Relaxed structures from a DFT study of Pt on Si's site next to Sn on Si's site in Si (Fd-3m)

They can include metastable forms and reference structures, such as a clean host or a free molecule. Learned potentials proposed many of the starting structures, and made any amorphous part.

A periodic cell (PtSi254Sn, charge +1, net moment 1 μB), relaxed in DD-r2SCAN (8.5% exact exchange):
256
Lattice="-10.8755 10.8755 10.8755 10.8755 -10.8755 10.8755 10.8755 10.8755 -10.8755" pbc="T T T"
Si 9.523 12.211 -6.822
Si 12.096 9.425 -6.719
Si 13.591 8.14 -5.428
Si 8.147 8.152 -5.435
Si 10.834 10.875 -5.399
Si 14.951 4.08 -4.082
Si 6.79 6.794 -4.074
Si 12.227 6.785 -4.069
Si 9.486 9.509 -4.051
Si 6.802 12.23 -4.088
Si 5.438 2.73 -2.716
Si 10.877 2.717 -2.717
Si 16.308 2.721 -2.721
Si 2.727 5.45 -2.725
Si 8.161 5.44 -2.721
Si 13.595 5.432 -2.714
Si 5.437 8.163 -2.72
Si 10.874 8.156 -2.716
Si 2.717 10.877 -2.718
Si 8.141 10.879 -2.704
Si 5.442 13.594 -2.727
Si 14.95 1.362 -1.36
Si 20.374 1.361 -1.359
Si 1.357 4.095 -1.359
Si 6.805 4.082 -1.358
Si 12.234 4.076 -1.356
Si 17.664 4.083 -1.363
Si 4.08 6.808 -1.359
Si 9.517 6.798 -1.356
Si 4.082 12.234 -1.364
Si 1.361 14.949 -1.361
Si 4.083 17.643 -1.387
Si 4.076 1.361 -1.347
Si 6.788 9.519 -1.35
Si 8.165 2.722 -0.002
Si 13.593 2.719 0.002
Si 19.015 2.717 -0.005
Si 2.8 2.828 0.018
Si 10.879 5.44 0.001
Si 5.479 5.481 -0.011
Si 2.719 8.165 -0.001
Si 8.171 8.174 -0.001
Si -0.001 10.876 0.002
Si 5.434 10.88 0.005
Si 2.722 13.593 -0.002
Si 5.441 16.306 -0.005
Si 2.71 18.986 -0.038
Pt 1.237 1.481 1.111
Si 14.948 -1.359 1.362
Si 6.811 1.361 1.362
Si 12.234 1.358 1.359
Si 17.662 1.358 1.358
Si 4.145 4.15 1.381
Si 9.522 4.082 1.36
Si 14.95 4.082 1.359
Si 1.36 6.808 1.358
Si 6.823 6.825 1.366
Si 12.237 6.8 1.36
Si 4.077 9.521 1.362
Si 9.525 9.527 1.363
Si 1.36 12.235 1.359
Si 6.799 12.236 1.361
Si 4.082 14.949 1.357
Si 1.357 17.658 1.362
Si 10.876 -2.722 2.721
Sn 2.686 0.032 2.69
Si 8.167 0 2.717
Si 13.592 -0.001 2.719
Si 19.007 -0.011 2.719
Si 0.017 2.703 2.684
Si 10.877 2.721 2.719
Si 16.307 2.719 2.716
Si 5.495 2.768 2.718
Si -2.714 5.433 2.719
Si 13.594 5.441 2.721
Si 2.729 5.462 2.719
Si 8.181 5.46 2.718
Si -0.001 8.162 2.716
Si 5.443 8.167 2.719
Si 10.884 8.166 2.719
Si 2.719 10.878 2.719
Si 8.159 10.88 2.721
Si -0.003 13.592 2.719
Si 5.441 13.594 2.721
Si 2.718 16.302 2.717
Si -0.05 18.974 2.718
Si 9.515 -4.079 4.081
Si 14.947 -4.082 4.081
Si 6.798 -1.353 4.07
Si 12.233 -1.36 4.078
Si 17.657 -1.368 4.085
Si 9.521 1.361 4.079
Si 14.95 1.358 4.075
Si 1.383 4.071 4.054
Si 6.836 4.113 4.089
Si 12.236 4.081 4.079
Si 17.673 4.075 4.07
Si -1.356 6.796 4.07
Si 4.086 6.813 4.085
Si 9.531 6.812 4.082
Si -4.08 9.515 4.08
Si 1.361 9.519 4.075
Si 6.8 9.523 4.081
Si -1.363 12.233 4.079
Si 4.078 12.237 4.078
Si 1.357 14.948 4.079
Si -1.395 17.633 4.089
Si 4.071 17.671 4.07
Si 4.168 1.497 4.157
Si 5.436 -5.435 5.436
Si 10.873 -5.44 5.443
Si 16.31 -5.439 5.438
Si 8.153 -2.717 5.435
Si 13.593 -2.717 5.438
Si 5.453 0.003 5.447
Si 10.876 0 5.438
Si 16.306 0 5.438
Si -2.712 2.72 5.421
Si 8.167 2.722 5.441
Si 13.592 2.714 5.432
Si -0.001 5.43 5.422
Si 5.442 5.447 5.441
Si 10.877 5.441 5.44
Si -2.718 8.154 5.433
Si 2.718 8.164 5.438
Si 8.157 8.159 5.437
Si -5.442 10.874 5.443
Si 0.005 10.877 5.432
Si 5.436 10.876 5.438
Si -2.723 13.593 5.44
Si 2.718 13.593 5.438
Si -0.004 16.302 5.441
Si 2.719 2.76 5.476
Si 9.518 -6.799 6.807
Si 14.951 -6.797 6.797
Si 6.794 -4.076 6.795
Si 12.23 -4.073 6.796
Si 4.07 -1.352 6.79
Si 9.513 -1.357 6.794
Si 14.949 -1.357 6.798
Si 1.36 1.358 6.799
Si 6.809 1.366 6.806
Si 12.235 1.359 6.797
Si -1.354 4.073 6.786
Si 4.084 4.108 6.824
Si 9.522 4.079 6.801
Si 14.957 4.067 6.784
Si -4.076 6.794 6.791
Si 1.364 6.792 6.787
Si 6.8 6.803 6.801
Si 12.239 6.798 6.801
Si -6.801 9.52 6.808
Si -1.349 9.513 6.784
Si 4.076 9.52 6.798
Si 9.515 9.518 6.797
Si -4.08 12.231 6.801
Si 1.359 12.235 6.797
Si 6.792 12.239 6.796
Si -1.361 14.947 6.801
Si 5.434 -2.715 8.15
Si -2.716 5.435 8.149
Si 13.594 5.419 8.14
Si 0 8.152 8.148
Si -2.701 10.875 8.14
Si 10.88 -8.162 8.17
Si 8.154 -5.436 8.158
Si 10.873 -2.714 8.154
Si 2.717 0.001 8.159
Si 8.161 -0.001 8.162
Si -0.001 2.719 8.155
Si 5.438 2.72 8.16
Si 10.877 2.716 8.158
Si 8.154 5.433 8.155
Si 2.715 5.453 8.171
Si -5.436 8.154 8.153
Si 5.43 8.157 8.155
Si 10.864 8.155 8.159
Si -8.166 10.885 8.171
Si 2.717 10.877 8.157
Si 8.144 10.867 8.15
Si 4.076 -4.074 9.513
Si 9.511 -4.07 9.512
Si 1.358 -1.359 9.517
Si 6.792 -1.357 9.513
Si 12.232 -1.356 9.515
Si -1.36 1.36 9.516
Si 4.077 1.36 9.517
Si 9.518 1.36 9.519
Si -4.073 4.073 9.51
Si 1.358 4.078 9.517
Si 6.796 4.077 9.52
Si -1.355 6.792 9.51
Si 4.074 6.805 9.526
Si 9.511 6.789 9.517
Si -9.519 9.517 9.528
Si -4.049 9.511 9.488
Si 1.36 9.512 9.512
Si 6.786 9.513 9.516
Si -1.355 12.232 9.515
Si -5.393 10.884 10.837
Si 5.433 -5.435 10.873
Si 10.877 -5.421 10.87
Si 2.719 -2.718 10.875
Si 8.153 -2.715 10.873
Si 0.003 0.005 10.875
Si 5.436 -0.001 10.875
Si -2.717 2.719 10.876
Si 2.713 2.715 10.875
Si 8.154 2.715 10.876
Si 0 5.436 10.876
Si 5.419 5.423 10.874
Si 10.872 5.429 10.874
Si 8.112 8.115 10.864
Si -2.712 8.153 10.871
Si 2.714 8.16 10.881
Si 10.765 10.792 10.892
Si 0.001 10.872 10.873
Si 5.429 10.874 10.874
Si -6.711 9.429 12.097
Si 9.52 -6.802 12.205
Si 6.8 -4.082 12.229
Si 4.081 -1.362 12.234
Si 9.512 -1.357 12.234
Si 1.361 1.357 12.237
Si 6.793 1.357 12.236
Si -1.356 4.074 12.235
Si 4.067 4.069 12.238
Si 9.512 4.072 12.235
Si -4.066 6.785 12.227
Si 1.357 6.795 12.236
Si 6.769 6.771 12.241
Si -1.355 9.511 12.233
Si 9.444 9.449 12.257
Si 5.441 -2.722 13.596
Si 2.721 -0.003 13.596
Si 8.152 0 13.596
Si 0.002 2.717 13.597
Si 5.428 2.709 13.595
Si -2.713 5.431 13.597
Si 2.714 5.435 13.596
Si 8.133 5.413 13.593
Si -5.424 8.142 13.593
Si 5.427 8.151 13.595
Si 4.079 -4.077 14.956
Si 1.364 -1.355 14.958
Si -1.359 1.362 14.957
Si 4.074 1.355 14.958
Si -4.078 4.079 14.956
Si 1.356 4.078 14.957
Si 6.782 4.063 14.957
Si 5.439 -5.439 16.309
Si 2.72 -2.715 16.319
Si 0 0.002 16.316
Si -2.718 2.72 16.319
Si 2.716 2.718 16.316
Si 1.357 1.362 17.677

A periodic cell (PtSi254Sn), relaxed in DD-r2SCAN (8.5% exact exchange):
256
Lattice="-10.8755 10.8755 10.8755 10.8755 -10.8755 10.8755 10.8755 10.8755 -10.8755" pbc="T T T"
Si 9.542 9.571 -9.497
Si 12.1 9.462 -6.72
Si 9.387 12.219 -6.672
Si 10.876 5.439 -5.439
Si 8.146 8.154 -5.432
Si 13.582 8.162 -5.429
Si 10.813 10.875 -5.375
Si 8.075 13.607 -5.358
Si 14.952 4.084 -4.084
Si 6.791 6.793 -4.076
Si 12.23 6.795 -4.07
Si 9.479 9.504 -4.034
Si 6.743 12.231 -4.027
Si 16.31 2.722 -2.722
Si 8.165 5.441 -2.722
Si 13.593 5.436 -2.716
Si 5.433 8.155 -2.716
Si 10.872 8.153 -2.705
Si 2.71 10.87 -2.712
Si 8.128 10.876 -2.69
Si 5.401 13.596 -2.686
Si 1.391 4.058 -1.374
Si 6.81 4.079 -1.37
Si 12.235 4.076 -1.36
Si 17.666 4.079 -1.36
Si 4.078 6.793 -1.362
Si 9.517 6.793 -1.352
Si 1.355 9.505 -1.356
Si 9.51 12.235 -1.352
Si 1.355 14.958 -1.357
Si 6.791 14.952 -1.353
Si 4.081 17.651 -1.387
Si 6.78 9.511 -1.341
Si 4.055 12.23 -1.338
Si 2.839 2.625 -0.161
Si 10.878 0.001 -0.002
Si 16.31 0.005 0
Si 8.164 2.721 -0.004
Si 13.594 2.717 -0.002
Si 0.012 5.388 0.013
Si 5.436 5.427 -0.009
Si 10.877 5.434 0.003
Si 16.309 5.44 -0.002
Si 2.714 8.143 0.003
Si 8.152 8.153 0.004
Si 0.001 10.87 0.002
Si 5.423 10.871 0.013
Si 2.707 13.598 0.009
Si 8.151 13.593 0.005
Si 0 16.324 0.001
Si 2.721 19.007 -0.044
Si 0.069 0.098 0.07
Pt 1.24 1.723 1.242
Si 4.066 4.038 1.32
Si 9.521 -1.358 1.359
Si 14.951 -1.354 1.36
Si 6.808 1.357 1.354
Si 12.234 1.362 1.36
Si 17.665 1.361 1.364
Si -1.376 4.059 1.392
Si 9.519 4.079 1.363
Si 14.95 4.078 1.357
Si 1.356 6.774 1.357
Si 6.794 6.789 1.359
Si 12.234 6.798 1.36
Si -1.357 9.505 1.356
Si 4.071 9.504 1.366
Si 9.512 9.516 1.361
Si 1.361 12.231 1.362
Si 6.791 12.233 1.363
Si -1.358 14.958 1.356
Si 4.075 14.957 1.361
Si 1.36 17.685 1.361
Sn 2.645 0.073 2.645
Si 10.876 -2.718 2.719
Si 16.304 -2.719 2.718
Si 8.165 0.004 2.718
Si 13.591 0.002 2.719
Si 19.005 0 2.741
Si 10.876 2.721 2.725
Si 16.305 2.72 2.721
Si 5.474 2.758 2.702
Si 2.699 5.385 2.7
Si 13.592 5.436 2.717
Si 8.173 5.454 2.72
Si 0.002 8.143 2.715
Si 5.428 8.139 2.722
Si 10.879 8.163 2.718
Si -2.713 10.87 2.711
Si 2.722 10.87 2.722
Si 8.149 10.871 2.72
Si 0.009 13.598 2.708
Si 5.434 13.596 2.72
Si 2.716 16.32 2.717
Si -0.045 19.007 2.722
Si -0.164 2.625 2.839
Si 4.068 -4.06 4.069
Si 9.513 -4.075 4.076
Si 12.233 -1.358 4.078
Si 17.652 -1.367 4.087
Si 6.794 -1.348 4.071
Si 9.52 1.361 4.085
Si 14.948 1.358 4.079
Si 1.319 4.038 4.066
Si 6.821 4.101 4.078
Si 12.233 4.084 4.085
Si 17.657 4.08 4.087
Si -1.363 6.793 4.079
Si 4.063 6.762 4.063
Si 9.525 6.811 4.083
Si 14.948 6.796 4.074
Si 1.365 9.504 4.072
Si 6.791 9.508 4.079
Si -1.339 12.23 4.056
Si 4.082 12.233 4.082
Si 9.509 12.234 4.077
Si 1.36 14.957 4.076
Si -1.388 17.651 4.082
Si 4.149 1.494 4.15
Si 5.431 -5.425 5.432
Si 10.872 -5.436 5.434
Si 8.15 -2.715 5.435
Si 13.591 -2.718 5.434
Si 5.443 0.009 5.444
Si 10.874 -0.004 5.444
Si 16.299 0 5.448
Si 8.161 2.726 5.441
Si 13.588 2.714 5.437
Si -0.009 5.427 5.437
Si 5.438 5.437 5.439
Si 16.302 5.44 5.439
Si 10.877 5.45 5.447
Si 2.721 8.139 5.429
Si -2.717 8.155 5.434
Si 8.159 8.163 5.444
Si 0.013 10.871 5.424
Si 5.443 10.873 5.444
Si -2.687 13.596 5.402
Si 2.72 13.596 5.435
Si 2.701 2.758 5.474
Si -4.027 12.231 6.744
Si 6.796 -4.077 6.796
Si 12.234 -4.078 6.79
Si 9.515 -1.367 6.802
Si 14.944 -1.363 6.802
Si 4.07 -1.348 6.795
Si 1.353 1.357 6.809
Si 6.805 1.366 6.806
Si 12.231 1.357 6.802
Si -1.37 4.079 6.81
Si 4.077 4.101 6.821
Si 9.519 4.087 6.804
Si 14.945 4.071 6.794
Si -4.077 6.793 6.792
Si 1.358 6.789 6.795
Si 6.798 6.801 6.799
Si 12.235 6.816 6.809
Si -1.342 9.511 6.781
Si 4.079 9.508 6.792
Si 9.521 9.527 6.804
Si 1.362 12.233 6.791
Si 6.805 12.239 6.806
Si -1.354 14.952 6.792
Si 10.884 -8.148 8.147
Si 13.601 -5.434 8.143
Si 13.588 5.428 8.143
Si -5.433 8.154 8.146
Si -2.69 10.876 8.129
Si -5.359 13.607 8.076
Si 8.155 -5.442 8.156
Si 5.434 -2.715 8.151
Si 10.872 -2.735 8.163
Si 2.717 0.004 8.166
Si 8.161 -0.003 8.162
Si -0.005 2.721 8.165
Si 5.44 2.726 8.162
Si 10.874 2.721 8.16
Si -2.723 5.441 8.166
Si 2.719 5.454 8.173
Si 8.162 5.452 8.163
Si 0.003 8.153 8.153
Si 5.444 8.163 8.16
Si 10.885 8.191 8.177
Si 2.719 10.871 8.15
Si 8.174 10.885 8.175
Si 0.005 13.593 8.152
Si -6.673 12.219 9.388
Si 9.538 -9.484 9.539
Si 4.076 -4.075 9.513
Si 9.528 -4.11 9.528
Si 1.358 -1.358 9.521
Si 6.801 -1.367 9.516
Si 4.084 1.361 9.52
Si 9.519 1.358 9.52
Si 1.362 4.078 9.52
Si 6.803 4.087 9.519
Si -1.352 6.793 9.517
Si 4.082 6.811 9.525
Si 9.523 6.821 9.524
Si -4.034 9.504 9.479
Si 1.36 9.516 9.513
Si 6.803 9.527 9.521
Si -9.498 9.571 9.543
Si -1.353 12.235 9.511
Si 4.076 12.234 9.51
Si -5.375 10.875 10.814
Si 8.146 -8.148 10.885
Si 2.718 -2.718 10.876
Si 8.162 -2.735 10.873
Si -0.003 0.001 10.878
Si 5.443 -0.004 10.875
Si 2.724 2.721 10.877
Si 8.159 2.721 10.875
Si -5.44 5.439 10.876
Si 0.002 5.434 10.878
Si 5.446 5.45 10.877
Si -2.706 8.153 10.872
Si 2.717 8.163 10.88
Si 8.176 8.191 10.886
Si -6.72 9.462 12.101
Si 6.789 -4.078 12.235
Si 4.077 -1.357 12.234
Si 1.36 1.362 12.235
Si 6.801 1.357 12.232
Si -1.36 4.076 12.236
Si 4.084 4.084 12.234
Si -4.071 6.795 12.231
Si 1.359 6.797 12.235
Si 6.808 6.816 12.236
Si 8.142 -5.433 13.601
Si 5.433 -2.718 13.592
Si 2.718 0.002 13.592
Si -0.003 2.717 13.594
Si 5.436 2.714 13.589
Si -2.717 5.436 13.594
Si 2.716 5.436 13.593
Si 8.142 5.428 13.589
Si -5.43 8.161 13.583
Si 6.801 -1.363 14.945
Si 4.078 1.358 14.948
Si 6.793 4.071 14.946
Si 4.073 6.796 14.949
Si 1.359 -1.354 14.952
Si -4.085 4.084 14.953
Si 1.356 4.078 14.951
Si 2.717 -2.719 16.305
Si 0 0.005 16.31
Si 5.447 0 16.3
Si -2.723 2.722 16.311
Si 2.721 2.72 16.306
Si 5.438 5.44 16.302
Si 4.087 -1.367 17.653
Si 1.364 1.361 17.666
Si -1.361 4.079 17.667
Si 4.086 4.08 17.658
Si 2.74 0 19.006

A periodic cell (PtSi254Sn, charge -1, net moment 1 μB), relaxed in DD-r2SCAN (8.5% exact exchange):
256
Lattice="-10.8755 10.8755 10.8755 10.8755 -10.8755 10.8755 10.8755 10.8755 -10.8755" pbc="T T T"
Si 9.517 9.519 -9.517
Si 10.876 8.158 -8.157
Si 9.515 6.8 -6.8
Si 6.797 14.945 -6.794
Si 8.144 8.155 -5.448
Si 13.594 8.153 -5.439
Si 8.157 13.589 -5.44
Si 5.443 16.276 -5.405
Si 6.792 6.796 -4.079
Si 12.229 6.795 -4.083
Si 4.079 9.514 -4.074
Si 9.496 9.517 -4.096
Si 6.788 12.231 -4.085
Si 4.076 14.929 -4.053
Si 5.433 2.719 -2.721
Si 16.32 2.72 -2.722
Si 2.718 5.437 -2.719
Si 8.152 5.438 -2.718
Si 13.589 5.428 -2.728
Si 5.443 8.158 -2.712
Si 10.85 8.157 -2.745
Si 2.719 10.872 -2.714
Si 8.145 10.878 -2.731
Si 5.439 13.579 -2.705
Si 2.718 16.271 -2.674
Si 4.073 1.36 -1.361
Si 9.515 1.357 -1.356
Si 6.792 4.077 -1.361
Si 12.229 4.073 -1.361
Si 4.077 6.797 -1.359
Si 9.513 6.797 -1.359
Si 14.935 6.792 -1.364
Si 1.356 9.515 -1.357
Si 6.809 9.514 -1.352
Si 12.185 9.528 -1.395
Si 9.504 12.235 -1.378
Si 4.078 17.667 -1.352
Si 4.081 12.223 -1.347
Si 1.358 14.926 -1.329
Si 13.46 8.087 -0.069
Si -0.001 0.003 -0.001
Si 5.431 -0.001 -0.001
Si 10.876 0 0.002
Si 16.311 0 0.001
Si 2.718 2.724 -0.002
Si 8.144 2.708 -0.001
Si 13.594 2.717 -0.003
Si 5.443 5.444 0.001
Si 10.85 5.411 0.001
Si 16.299 5.447 0.009
Si 2.719 8.157 0.001
Si 8.185 8.172 0.016
Si -0.005 10.874 0.003
Si 5.448 10.872 0.007
Si 2.721 13.576 0.02
Si 0.007 16.319 0.006
Si 4.076 -1.359 1.36
Si 9.517 -1.36 1.362
Si 14.951 -1.359 1.36
Si 1.359 1.362 1.358
Si 6.788 1.352 1.36
Si 12.234 1.359 1.359
Si 17.672 1.36 1.358
Si -1.361 4.078 1.36
Si 4.079 4.083 1.358
Si 9.496 4.06 1.36
Si 14.948 4.075 1.363
Si 1.356 6.8 1.358
Si 6.809 6.804 1.358
Si 12.185 6.761 1.372
Si 4.082 9.516 1.36
Si 9.565 9.53 1.374
Si 1.355 12.227 1.369
Si 6.811 12.233 1.364
Si 4.083 14.949 1.366
Si -1.35 14.97 1.364
Si 1.365 17.676 1.363
Si 5.435 -2.718 2.719
Si 10.875 -2.72 2.722
Si 16.306 -2.72 2.718
Si 2.715 0 2.718
Si 8.155 -0.001 2.719
Si 13.59 -0.001 2.719
Si 19.031 0 2.718
Si -0.001 2.72 2.718
Si 5.43 2.714 2.718
Si 10.874 2.717 2.718
Si 16.311 2.716 2.719
Si -2.721 5.435 2.721
Si 2.719 5.442 2.716
Si 8.145 5.425 2.721
Si 13.593 5.434 2.723
Si -0.005 8.159 2.717
Si 5.448 8.164 2.715
Si 2.721 10.875 2.719
Si 8.18 10.876 2.719
Si -0.005 13.593 2.722
Si 5.448 13.593 2.722
Si -2.72 16.319 2.722
Si 2.72 16.31 2.721
Si 10.885 8.143 2.762
Si 9.515 -4.081 4.082
Si 14.949 -4.08 4.079
Si 1.359 -1.36 4.078
Si 6.796 -1.361 4.079
Si 12.235 -1.361 4.081
Si 17.664 -1.359 4.072
Si -1.358 1.358 4.076
Si 4.072 1.358 4.077
Si 9.517 1.357 4.077
Si 14.948 1.358 4.077
Si 1.359 4.082 4.075
Si 6.788 4.071 4.075
Si 12.232 4.075 4.083
Si 14.949 6.748 4.139
Si -1.363 6.8 4.079
Si 4.081 6.809 4.067
Si 9.504 6.778 4.079
Si -4.059 9.523 4.129
Si 1.355 9.525 4.071
Si 6.811 9.52 4.076
Si -1.37 12.236 4.08
Si 4.084 12.233 4.077
Si 1.358 14.951 4.078
Si 12.298 9.394 4.164
Si 5.444 -5.441 5.439
Si 16.309 -5.44 5.438
Si 8.153 -2.72 5.441
Si 13.593 -2.721 5.443
Si -0.001 -0.001 5.436
Si 5.435 0 5.435
Si 10.875 -0.002 5.439
Si 16.305 -0.001 5.433
Si 2.716 2.723 5.434
Si 8.157 2.717 5.433
Si 13.592 2.715 5.442
Si -0.001 5.443 5.432
Si 10.87 5.429 5.447
Si 5.439 5.451 5.423
Si 2.721 8.176 5.42
Si 8.162 8.154 5.439
Si 10.907 10.838 5.431
Si -0.005 10.878 5.436
Si 5.448 10.879 5.436
Si -2.732 13.595 5.438
Si 2.72 13.59 5.434
Si -0.005 16.31 5.435
Si 13.59 8.068 5.533
Si -2.701 8.157 5.463
Si 6.791 -4.074 6.807
Si 12.229 -4.081 6.8
Si 4.072 -1.356 6.794
Si 9.514 -1.359 6.798
Si 1.356 1.364 6.795
Si 6.797 1.363 6.789
Si 12.234 1.356 6.801
Si -1.363 4.082 6.79
Si 4.076 4.104 6.773
Si 9.513 4.071 6.801
Si -4.078 6.794 6.806
Si 1.358 6.828 6.77
Si 6.798 6.802 6.795
Si -6.797 9.507 6.802
Si -1.35 9.521 6.814
Si 4.083 9.522 6.792
Si 9.519 9.515 6.799
Si -4.084 12.229 6.801
Si 1.358 12.235 6.795
Si 6.812 12.238 6.792
Si 4.079 14.948 6.792
Si -1.366 14.952 6.795
Si 12.228 6.734 6.86
Si -0.005 2.728 8.148
Si 5.443 2.751 8.12
Si 2.718 5.482 8.115
Si 8.155 -5.438 8.157
Si 5.424 -2.71 8.166
Si 10.869 -2.72 8.161
Si 2.718 0.004 8.153
Si 8.154 0.002 8.154
Si 10.875 2.713 8.162
Si -2.718 5.437 8.161
Si 8.157 5.442 8.156
Si -5.438 8.156 8.164
Si 0.007 8.163 8.162
Si 5.439 8.162 8.155
Si 10.873 8.15 8.165
Si -2.72 10.878 8.162
Si 2.72 10.877 8.154
Si 8.158 10.873 8.159
Si -0.005 13.591 8.154
Si 9.515 -9.512 9.514
Si 6.791 -6.788 9.521
Si 12.229 -6.795 9.514
Si 9.5 -4.071 9.524
Si 6.783 -1.341 9.52
Si 4.073 1.42 9.468
Si 9.513 1.36 9.519
Si -4.078 4.076 9.521
Si 1.352 4.141 9.454
Si 6.797 4.087 9.513
Si -1.361 6.804 9.518
Si 4.078 6.804 9.511
Si 9.514 6.798 9.523
Si -9.517 9.517 9.516
Si -4.079 9.516 9.521
Si 1.365 9.519 9.52
Si 6.796 9.519 9.518
Si 4.081 12.236 9.512
Si 5.477 0.13 10.82
Si 2.715 2.814 10.787
Si 8.153 -8.153 10.874
Si 10.869 -5.434 10.875
Si 8.134 -2.707 10.888
Si 0.01 0.043 10.863
Si -2.714 2.72 10.873
Si 8.175 2.744 10.876
Si -5.437 5.436 10.881
Si -0.002 5.446 10.869
Si 5.437 5.445 10.875
Si -8.157 8.158 10.876
Si -2.72 8.16 10.879
Si 2.719 8.157 10.877
Si 8.155 8.16 10.879
Si 1.422 1.446 12.114
Si 9.507 -1.355 12.24
Si 6.817 1.41 12.242
Si -1.357 4.081 12.234
Si 4.079 4.084 12.226
Si -4.079 6.799 12.238
Si 1.359 6.797 12.236
Si 6.797 6.802 12.235
Si 6.784 -4.075 12.254
Sn 3.955 -1.267 12.328
Si 8.142 0.001 13.596
Si 0.031 2.712 13.557
Si 5.417 2.718 13.611
Si -2.718 5.44 13.592
Si 2.718 5.435 13.592
Si 5.478 -2.775 13.725
Pt 2.395 0.164 13.758
Si -1.311 1.346 14.94
Si 4.045 1.316 14.91
Si 1.362 4.067 14.946
Si 6.792 4.082 14.948
Si -4.064 4.073 14.958
Si -6.794 6.793 14.955
Si 5.417 0.016 16.312
Si -2.689 2.705 16.299
Si 2.726 2.702 16.297
Si 0.006 5.431 16.307
Si 1.362 1.352 17.662
Si -1.355 4.077 17.672
Si 4.071 4.073 17.668
Si 2.718 -0.003 19.029
Si 0.006 2.713 19.026
